Computed values

low-density a-InGaZnO4 model with ρ = 4.75 g·cm⁻³, O atom (bonded to 1 In, 1 Ga and 1 Zn; 3.31 Å from the defect) at an O vacancy (charge +2; the missing O was bonded to 2 In, 1 Ga and 1 Zn; nearest metals Ga at 2.1 Å, In at 2.2 Å, In at 2.7 Å, Zn at 2.9 Å and Ga at 3.1 Å)
functional: r2SCAN meta-GGA
remark: such values missed their lab check; a learned potential made the glass; includes a lasting rearrangement of the glass
quadrupole coupling C_Q of ¹⁷O: 6.89 MHz
field-gradient asymmetry η: 0.21

isolated neutral Kr–Xe atom pair, lowest electronic state found, interaction energy divided by the bare nuclear Coulomb repulsion
functional: scalar-relativistic r2SCAN
remark: this method missed its lab check on noble gases' repulsion below 80 eV
screening function (2.2 Å apart): 0.000544
screening function (2.4 Å apart): 0.000333
screening function (2.6 Å apart): 0.000198
screening function (2.8 Å apart): 0.000114
screening function (3 Å apart): 6.34e-05
screening function (3.25 Å apart): 2.84e-05

surface reaction SiHCl2(a) → SiHCl(a) + Cl(a) on the Si termination of hexagonal MoSi2(10-11)
functional: harmonic transition-state theory on r2SCAN+rVV10//rev-vdW-DF2
remark: the same calculation in rev-vdW-DF2 missed its lab check on barriers
log10 of the forward rate constant in s⁻¹ (200 °C): 11.6
log10 of the forward rate constant in s⁻¹ (300 °C): 11.7
log10 of the forward rate constant in s⁻¹ (400 °C): 11.8
log10 of the backward rate constant in s⁻¹ (300 °C, per site at unit coverages): 4.6

tetragonal (P42/nmc) Hf0.5Zr0.5O2 with Ti on 6.25% of the cation sites, clamped to the polar phase's (111) plane at +3% biaxial strain, in its own lowest orientation, one quasi-random Hf15Zr15Ti2O64 cell
functional: r2SCAN+rVV10
remark: the tetragonal cell is distorted, and is tetragonal only on average
mean Bader charge of Ti: 2.35 e
mean Bader charge of Hf: 2.73 e
mean Bader charge of Zr: 2.70 e
mean Bader charge of O: -1.34 e

H–Si(111) (one Si–H bond per top-layer atom), C atom (in C2H5; bonded to 2 H and C, and to Si of the surface) of reacted C2H4 (turned into C2H5 (with H from the slab, on Si)), surface coverage 0.87 nm⁻²
functional: PBEsol ΔSCF on r2SCAN+rVV10 geometries
remark: other products may be lower
core-level C 1s binding energy (from the vacuum level of the adsorbate-free surface, calibrated to one measured line): 288.84 eV

an extra Li atom in fluorosilicate glass (SiOF) with 7% F, Fermi level at mid-gap
functional: DD-PBE0 on r2SCAN geometries
remark: not checked against measurements; the glass is a bond-switching model
most stable charge state: 1 e

H at the Rh(111)/TiN(001) coincidence interface, 1 solute per 1.00 nm², 16:11 surface unit cell match, twist angle 4.3°, TiN strain 2.4% and -0.8%
functional: r2SCAN meta-GGA
remark: not checked against measurements; an idealized interface, with no sites tried inside the TiN; the host has moments that may be an artifact
free-surface segregation energy from an interstitial site in bulk Rh (negative if bound) (solute on the Rh fracture surface): -0.87 eV

diamond (carbon), substitutional vanadium, defect charge +1, V in a relaxed off-site position, scattering by free carriers excluded, 1e20 defects per cm³, at 300 K within the RTA
functional: PBEsol (partly with r2SCAN force constants) + T-matrix and Boltzmann transport
remark: the same calculation in r2SCAN missed its lab check on dopants that give free carriers; from a small supercell, whose images affect the defect strongly
phonon frequency (below which 50% of the heat is carried): 5.1 THz
phonon mean free path (below which 50% of the heat is carried): 1800 nm

hexagonal YCuIn in P-62m, relaxed using the r2SCAN functional
functional: r2SCAN meta-GGA
mean Fermi velocity: 5.70 ×10⁵ m/s

gaseous CrCp2, name: bis(cyclopentadienyl)chromium
functional: ωB97X-D3(BJ)
Hirshfeld charge on the Cr atom: 0.36 e
Hirshfeld charge on each cyclopentadienyl ligand: -0.18 e
Hirshfeld spin population on the Cr atom: 1.86
Hirshfeld spin population on each cyclopentadienyl ligand: 0.07

hexagonal silicon carbide (SiC) in P6_3mc, As_C at a single Shockley stacking fault (1SSF) of type (3,1) on (0001), 4H, Zhdanov sequence towards the Si face, q = +1
functional: r2SCAN (VASP)
Bader charge of As (on the site nearest the fault plane): -1.9 e
shortest As-Si distance (on the site nearest the fault plane): 2.194 Å
displacement of As off its site (on the site nearest the fault plane): 0.02 Å
Bader charge of As (far from the fault): -1.9 e
shortest As-Si distance (far from the fault): 2.195 Å
displacement of As off its site (far from the fault): 0.04 Å

reaction Si2H5(NiPr2)(g) + e⁻ → SiH2(NiPr2)⁺(g) + SiH3(g) + 2e⁻, parent molecule: (diisopropylamino)disilane
functional: r2SCAN-D4//ωB97X-D3(BJ)
remark: not checked against measurements
thermochemical threshold energy at 0 K: 8.99 eV

In-Ga-O in the amorphous phase (In:Ga at. ratio 1:2), O atom (bonded to 2 In and 1 Ga; to 2 In and 2 Ga without the defect; 3.64 Å from the defect) at an O vacancy (charge 0; the missing O was bonded to 2 In and 1 Ga; nearest metals Ga at 1.6 Å, In at 1.9 Å, In at 2.4 Å, Ga at 3.0 Å and Ga at 3.4 Å)
functional: HSE06 on r2SCAN geometries
remark: such values missed their lab check; a learned potential made the glass
quadrupole coupling C_Q of ¹⁷O: 5.32 MHz

ZrCl4 on the AlN(0001) surface with 3/4 ML NH2 and 1/4 ML NH3 on the top Al atoms, undissociated, 1.00 molecules/nm²
functional: r2SCAN+rVV10
remark: the slab has an unscreened polarization field
shortest bond from adsorbate Zr to surface N: 2.27 Å
shortest hydrogen bond (N-H···Cl, from the surface's H to the acceptor): 2.12 Å
largest change in Zr-Cl bond length on adsorption: 0.230 Å

cubic gallium antimonide (GaSb) in F-43m, P_Sb at the (110) APB, in the q = 0 charge state
functional: r2SCAN (VASP)
relaxation volume (far from the fault): -19.4 Å³

HCHO_ads → CH2_ads + O_ads on silicon-terminated NbSi2(10-12)
functional: r2SCAN+rVV10//rev-vdW-DF2
remark: not checked against measurements; the surface itself rearranges
reaction energy (each species adsorbed separately): -1.54 eV

methylated amorphous SiO2 with 2.8 × 10¹⁴ Si-CH3/cm² and 1.4 × 10¹⁴ OH/cm² (SiOCH model), reaction O-H* + Ru(EtCp)2 → O-Ru(EtCp)* + EtCpH (Ru(EtCp)2 = bis(ethylcyclopentadienyl)ruthenium) at a full inhibitor layer of bis(dimethylamino)dimethylsilane (bound by SiMe2(NMe2)2 + H* → SiC4H12N* + C2H7N; 0.7 per nm²), 1.45 nm² slab cell, gas phase at 10 Pa
functional: transition-state theory on HSE06-D3(BJ)//r2SCAN+rVV10
remark: not checked against measurements; an unconfirmed saddle; one patch of a glass that a learned potential made; the slab may have a lower form; with estimated vibrations
Arrhenius activation energy of the reaction from the adsorbed state (250 °C): 2.53 eV
log10 of the rate constant of the reaction from the adsorbed state in s⁻¹ (250 °C): -11.2
log10 of the reverse rate constant in s⁻¹ (250 °C): 8.3
log10 of the reaction probability per collision (250 °C): -22.8

amorphous HfO2 with 6.7 OH per 100 Å² of surface, reaction O-H* + HfCl4 → O-HfCl3* + HCl at a full inhibitor layer of trimethoxy(phenyl)silane (bound by SiPh(OMe)3 + H* → SiC8H11O2* + CH4O; 2.5 per nm²), less one molecule per cell,, 1.19 nm² slab cell, gas phase at 10 Pa
functional: transition-state theory on HSE06-D3(BJ)//r2SCAN+rVV10
remark: not checked against measurements; one patch of a glass that a learned potential made; the reference layer relaxed to a lower form; with estimated vibrations
Arrhenius activation energy of the reaction from the adsorbed state (250 °C): 1.76 eV
log10 of the rate constant of the reaction from the adsorbed state in s⁻¹ (250 °C): -3.8
log10 of the reverse rate constant in s⁻¹ (250 °C): 1.1
Arrhenius activation energy of desorption of the gaseous product (250 °C): 0.35 eV
log10 of the rate constant of desorption of the gaseous product in s⁻¹ (250 °C): 10.9
log10 of the reaction probability per collision (250 °C): 0.0

reaction GaF2(OH)(g) + e⁻ → GaF2⁺(g) + OH(g) + 2e⁻
functional: CCSD(T)//ωB97X-D3(BJ)
remark: not checked against measurements
thermochemical threshold energy at 0 K: 13.59 eV

cubic cobalt disilicide (CoSi2) in Fm-3m, off-center Mo on the Co site
functional: r2SCAN + defect scattering theory
remark: not checked against measurements
residual resistivity in the dilute limit: 22.1 μΩ cm per at.%

reaction Mo(Cp)* + H* → Mo* + CpH* on Si-terminated Mo3Si(110)
functional: harmonic transition-state theory on optB88-vdW//rev-vdW-DF2
remark: the same calculation in rev-vdW-DF2 missed its lab check on barriers; only an estimate, as no saddle converged
log10 of the backward rate constant in s⁻¹ (300 °C, per site at unit coverages): 6.6

WCl⁺ formation from gas-phase WFCl (e⁻ + WFCl → WCl⁺ + F + 2e⁻)
functional: CCSD(T)//ωB97X-D3(BJ)
remark: not checked against measurements; a ground state's spin is unsure
thermochemical threshold energy at 0 K: 13.93 eV

Cl-covered RuAl(110) (1.0 Cl/nm² on the terrace), etch step *AlCl + *Cl → AlCl2(g) (the Al is an adatom, and takes Cl from the terrace), cell area 1.00 nm²
functional: transition-state theory on rev-vdW-DF2//r2SCAN+rVV10
remark: not checked against measurements; a higher saddle may lie on the way; its electronic state is in doubt; r2SCAN+rVV10's magnetism here may be an artefact; the products lie above the transition state
log10 of the rate constant of crossing the barrier in s⁻¹ (25 °C): 4.4
log10 of the rate constant of crossing the barrier in s⁻¹ (250 °C): 7.8
log10 of the rate constant of crossing the barrier in s⁻¹ (600 °C): 9.6

organosilicate glass (SiCOH) with one methyl group to each Si (modelled as Si22C22O33H66), reaction Si-CH3 + NH3 → Si-NH2 + CH4 of one molecule with one Si-CH3 bond, at one 1.84 Å bond picked as typical, with the attacked Si bonded to 3 O and 1 C, and the leaving C to 3 H and 1 Si at angles of 109°, 111° and 113° to the bond
functional: rev-vdW-DF2 on r2SCAN+rVV10 geometries
remark: barely checked against measurements; the glass is a bond-switching model; probably about 0.2 eV too low, to judge by coupled cluster on molecules
transition-state energy (relative to the free gas and the empty glass): 2.25 eV